First-principles data

CsKBr2 (space group R-3m) by WC => calculated lowest direct band-gap energy E_dir 4.086 eV
Ag1 O4 Re1(001) surface (space group I4₁/a, #88), thickness t = 11.6 Å by DFT (PBEsol) => calculated lowest direct band-gap energy E_dir 2.020 eV
Pd1 Pt1 S4 (space group P2/m, #10), nanosheet, N = 2 layers by DFT (LDA) (remark: doubtful: the gap is so narrow that the bands may be crossed or inverted) => calculated lowest direct band-gap energy E_dir 0.595 eV
Ge1 Se1 Sn1 Te1 (space group Pmc2₁, #26), nanosheet, N = 2 layers by HSE06@PBE => calculated lowest direct band-gap energy E_dir 1.337 eV